{"compound": "Zn at the Σ9 (111)/(-1-15) asymmetric [1-10] tilt boundary of an fcc Cu bicrystal", "system": "one solute per 1.00 nm² of boundary area", "method": "GGA-PBEsol", "remark": "the same calculation in r2SCAN missed its lab check", "E_seg at the most favorable segregation site, relative to a substitutional site in bulk Cu (negative if bound) [eV]": -0.13}